Computed values

zinc oxide (ZnO), Ru on the Zn site, charge +1, spin 5/2, about C3v symmetry, nucleus: Zn with 4 O at 1.95 to 2.02 Å, 3.29 Å from the atom with the most spin, mean of 3 alike
functional: DD-PBE0 on HSE06 geometries
CQ(⁶⁷Zn): 11.2 MHz
atomic spin population (Voronoi partitioning): 0.006 electrons

IGZO (InGaZnO4) (P2/m, No. 10), Tc on the Ga site, Ga and Zn ordered in rows, charge +2, spin 1, about Cs symmetry, nucleus: Zn with 4 O at 1.93 to 2.05 Å, 3.29 Å from the atom with the most spin, mean of 2 alike
functional: HSE06
CQ(⁶⁷Zn): 12.8 MHz
asymmetry parameter η: 0.68
atomic spin population (Voronoi partitioning): 0.004 electrons
s-projected spin magnetization within the atom's PAW sphere: 0.002 electrons
site-projected net spin of p character (PAW sphere): 0.001 electrons